Calculated properties

We ran BEEF-vdW on a neutral Ir-on-Te antisite in IrAsTe (P213) (48-atom cell, from the pure elements) (remark: doubtful: it includes the strain energy of another functional's geometry) and found that its energy of formation is 2.8 eV.

When aluminum incorporated on the magnesium sublattice (AlMg) (site 2 of 3) in Ba-Mg-Ga-Sn compound Ba2Mg4GaSn3 (C222, No. 21) (on 1 of 12 sublattice sites) is calculated with PET-OMAD-S (machine-learned potential), the substitution energy E_sub is 0.3 eV.